First-principles data

crystal & space group & case & experiment & functional & remark & result \\
\hline
FeGa12Ru3 & Amm2 & +2.4% biaxial strain in the (001) plane & - & HSE06 hybrid DFT & - & computed direct gap E_g,dir 1.128 eV; E_strained − E_unstrained 14.27 meV atom⁻¹; average in-plane stress (tensile positive) 5.397 GPa \\
AuBiOTe & Cmme & - & - & DFT (PBEsol) & - & bulk modulus B 80 GPa \\
cinnabar CdTe & P3_121 & +2.4% biaxial strain in the (10-10) plane & unstrained CdTe (zinc blende, F-43m): band gap 1.5 eV & r2SCANh & - & computed direct gap E_g,dir 1.279 eV \\
ordered HfSnTe1.5S2.5 & P1 & - & - & rev-vdW-DF2 & doubtful: it includes the strain energy of another functional's geometry & formation energy referenced to the C2/m phases of HfSnS4 and HfSnTe4 -16.02 meV atom⁻¹ \\